Computed values

YCrTeO6 (P-31c) | r²SCAN | net moment 0.0 μB/atom